Calculated properties

Task: estimate the GGA-PBEsol result for the band of the bend of SiH bonded to three Si (6 modes per cell) at the reacting site after the step SiH2Cl2(g) → SiHCl2* + H* (at two bonded surface atoms (bare Si and bare Si)) on Si(110) covered with hydrogen except at the reacting site (A$_{cell}$ = 1.3 nm²) (remark: not checked against measurements; the product may have lower forms).
Answer: infrared intensity (per cell, field normal to the surface) 3.0 km/mol

Q: What does HSE06 hybrid DFT give for As on the Si site ($\mathrm{As_{Si}}$) in beta-trisilicon tetranitride (remark: this charge state isn't settled)?
A: The distance from the As atom to its nearest neighbour, N (charge +1) is 1.77 Å, the displacement of the As atom from the lattice site (charge +1) is 0.02 Å, the distance from the As atom to its nearest neighbour, N (charge -1) is 1.85 Å, the displacement of the As atom from the lattice site (charge -1) is 1.53 Å, the distance from the As atom to its nearest neighbour, N (charge -3) is 1.93 Å and the displacement of the As atom from the lattice site (charge -3) is 1.93 Å.

Q: What does r2SCAN-D4//ωB97X-D3(BJ) give for the homogeneous gas reaction in which RhH(CO)$_{3}$ oxidatively adds H$_{2}$ to afford RhH$_{3}$(CO)$_{3}$ (remark: the same calculation in ωB97M-V missed its lab check on transition metals' reaction enthalpies)?
A: The reaction enthalpy at 298 K is -27.9 kJ/mol.

Q: What does r2SCAN ΔSCF on r2SCAN+rVV10 geometries give for a surface O atom (bonded to Ga, and to Hf of the adsorbate; 0.3 Å below the adsorbate-free surface's top heavy atom) beside the adsorbed product of the step O-H* + Hf(NMe2)4 → O-Hf(NMe2)3* + HNMe2 on InGaZnO$_{4}$ (amorphous, 6.9 surface OH per nm²) (0.86 nm⁻² coverage) (remark: its lab check passed, but had no case like this; one small patch, and a learned potential made the glass; the surface is metastable, as it has a lower form; the product may have lower forms)?
A: The core-level O 1s binding energy (from the vacuum level of the adsorbate-free surface, calibrated to one measured line) is 534.88 eV, the core-level O 1s binding-energy shift (relative to the substrate's own line) is 0.33 eV, the initial-state part of the O 1s shift (relative to the substrate's own line) is -0.09 eV and the final-state (screening) part of the O 1s shift (relative to the substrate's own line) is 0.42 eV.

Task: estimate the scalar-relativistic r2SCAN result for an isolated Zn⁰–Os⁰ atom pair (lowest electronic state found, relative to the separated-atom limit) (remark: not checked against measurements).
Answer: interaction energy (0.35 Å apart) 7954.9 eV, interaction energy (0.4 Å apart) 5384.5 eV, interaction energy (0.45 Å apart) 3777.5 eV, interaction energy (0.5 Å apart) 2715.4 eV, interaction energy (0.6 Å apart) 1435.1 eV and interaction energy (0.7 Å apart) 779.2 eV

Q: What does RPA+rSE@PBEsol//r2SCAN+rVV10 give for H$_{2}$S on a free-standing WSe$_{2}$ monolayer (intact molecule, surface coverage 0.66 nm^-2) (remark: not checked against measurements)?
A: The adsorption energy (negative if bound) is -0.15 eV.

Task: estimate the ωB97X-D3(BJ) result for gaseous MoI5 (name: molybdenum pentaiodide).
Answer: Hirshfeld charge on the Mo atom 0.35 e, least positive Hirshfeld charge on one I atom -0.10 e, most positive Hirshfeld charge on one I atom 0.04 e, Hirshfeld spin population on the Mo atom 0.93, lowest Hirshfeld spin population on one I atom -0.02 and highest Hirshfeld spin population on one I atom 0.02

Q: What does rev-vdW-DF2 give for an ordered monolayer of the alcohol C10H5F17O (R-OH → RO* + H*, R = 1H,1H,2H,2H-perfluorodecyl, H* on a surface anion) on bare Cu2O(111) (1.61 molecules per nm², 1 per cell) (remark: a non-stoichiometric surface may be more stable; protons moved, so the layer isn't quite the equation's product; includes a rearrangement of the surface; the reference surface relaxed to a lower form)?
A: The number of gauche bonds in the tails is 0 per cell, the mean number of bonds to the surface is 1 per molecule and the bond length from the molecule's O to the surface's Cu is 1.94 Å.